{"compound": "isolated neutral Ni–Pd diatomic system", "system": "lowest-energy state found, ratio of the interatomic potential to the unscreened nuclear repulsion", "method": "scalar-relativistic r2SCAN", "remark": "not checked against measurements", "interatomic screening function at 0.7 Å separation": 0.0216, "interatomic screening function at 0.8 Å separation": 0.0143, "interatomic screening function at 0.9 Å separation": 0.00978, "interatomic screening function at 1 Å separation": 0.00672, "interatomic screening function at 1.1 Å separation": 0.00458, "interatomic screening function at 1.2 Å separation": 0.00307}
{"compound": "isolated neutral Sc–Y diatomic system", "system": "lowest-energy state found, ratio of the interatomic potential to the unscreened nuclear repulsion", "method": "scalar-relativistic r2SCAN", "remark": "not checked against measurements", "interatomic screening function at 0.25 Å separation": 0.185, "interatomic screening function at 0.3 Å separation": 0.146, "interatomic screening function at 0.35 Å separation": 0.118, "interatomic screening function at 0.4 Å separation": 0.0931, "interatomic screening function at 0.45 Å separation": 0.0744, "interatomic screening function at 0.5 Å separation": 0.0608}
{"compound": "isolated neutral Ti–Zr diatomic system", "system": "lowest-energy state found, ratio of the interatomic potential to the unscreened nuclear repulsion", "method": "scalar-relativistic r2SCAN", "remark": "not checked against measurements", "interatomic screening function at 0.6 Å separation": 0.0410, "interatomic screening function at 0.7 Å separation": 0.0286, "interatomic screening function at 0.8 Å separation": 0.0194}
{"compound": "isolated neutral Rb–Cd diatomic system", "system": "lowest-energy state found, ratio of the interatomic potential to the unscreened nuclear repulsion", "method": "scalar-relativistic r2SCAN", "remark": "not checked against measurements", "interatomic screening function at 0.7 Å separation": 0.0245, "interatomic screening function at 0.8 Å separation": 0.0171, "interatomic screening function at 0.9 Å separation": 0.0118, "interatomic screening function at 1 Å separation": 0.00821, "interatomic screening function at 1.1 Å separation": 0.00586, "interatomic screening function at 1.2 Å separation": 0.00426}
{"compound": "an isolated pair of neutral Fe and Ga atoms", "system": "lowest electronic state found, the interaction energy over the bare nuclei's repulsion", "method": "scalar-relativistic r2SCAN", "remark": "not checked against measurements", "interatomic screening function at 0.25 Å separation": 0.183, "interatomic screening function at 0.3 Å separation": 0.143, "interatomic screening function at 0.35 Å separation": 0.114, "interatomic screening function at 0.4 Å separation": 0.0893, "interatomic screening function at 0.45 Å separation": 0.0690, "interatomic screening function at 0.5 Å separation": 0.0541}
{"compound": "isolated neutral Xe–Lu diatomic system", "system": "lowest-energy state found, ratio of the interatomic potential to the unscreened nuclear repulsion", "method": "scalar-relativistic r2SCAN", "remark": "not checked against measurements", "interatomic screening function at 0.9 Å separation": 0.00754, "interatomic screening function at 1 Å separation": 0.00544, "interatomic screening function at 1.1 Å separation": 0.00399, "interatomic screening function at 1.2 Å separation": 0.00294, "interatomic screening function at 1.3 Å separation": 0.00221, "interatomic screening function at 1.4 Å separation": 0.00166}
{"compound": "isolated neutral Be–S diatomic system", "system": "lowest-energy state found, ratio of the interatomic potential to the unscreened nuclear repulsion", "method": "scalar-relativistic r2SCAN", "remark": "not checked against measurements", "interatomic screening function at 1.3 Å separation": 0.00227, "interatomic screening function at 1.4 Å separation": -0.00158, "interatomic screening function at 1.5 Å separation": -0.00422}
{"compound": "isolated neutral F–Cu diatomic system", "system": "lowest-energy state found, ratio of the interatomic potential to the unscreened nuclear repulsion", "method": "scalar-relativistic r2SCAN", "remark": "not checked against measurements", "interatomic screening function at 1 Å separation": 0.00776, "interatomic screening function at 1.1 Å separation": 0.00428, "interatomic screening function at 1.2 Å separation": 0.00190, "interatomic screening function at 1.3 Å separation": 0.000306, "interatomic screening function at 1.4 Å separation": -0.000721, "interatomic screening function at 1.5 Å separation": -0.00136}
{"compound": "isolated neutral F–Cs diatomic system", "system": "lowest-energy state found, ratio of the interatomic potential to the unscreened nuclear repulsion", "method": "scalar-relativistic r2SCAN", "remark": "not checked against measurements", "interatomic screening function at 1.8 Å separation": -0.000759, "interatomic screening function at 2 Å separation": -0.00131}
{"compound": "isolated neutral He–Lu diatomic system", "system": "lowest-energy state found, ratio of the interatomic potential to the unscreened nuclear repulsion", "method": "scalar-relativistic r2SCAN", "remark": "not checked against measurements", "interatomic screening function at 2.4 Å separation": 0.000323, "interatomic screening function at 2.6 Å separation": 0.000250, "interatomic screening function at 2.8 Å separation": 0.000191, "interatomic screening function at 3 Å separation": 0.000143, "interatomic screening function at 3.25 Å separation": 9.81e-05}
{"compound": "isolated neutral Mn–Sn diatomic system", "system": "lowest-energy state found, ratio of the interatomic potential to the unscreened nuclear repulsion", "method": "scalar-relativistic r2SCAN", "remark": "not checked against measurements", "interatomic screening function at 1.3 Å separation": 0.00325, "interatomic screening function at 1.4 Å separation": 0.00229, "interatomic screening function at 1.5 Å separation": 0.00157, "interatomic screening function at 1.6 Å separation": 0.00107, "interatomic screening function at 1.8 Å separation": 0.000411, "interatomic screening function at 2 Å separation": 4.32e-05}
{"compound": "isolated neutral He–As diatomic system", "system": "lowest-energy state found, ratio of the interatomic potential to the unscreened nuclear repulsion", "method": "scalar-relativistic r2SCAN", "remark": "not checked against measurements", "interatomic screening function at 0.07 Å separation": 0.591, "interatomic screening function at 0.1 Å separation": 0.495, "interatomic screening function at 0.125 Å separation": 0.432, "interatomic screening function at 0.15 Å separation": 0.377, "interatomic screening function at 0.2 Å separation": 0.288, "interatomic screening function at 0.25 Å separation": 0.222}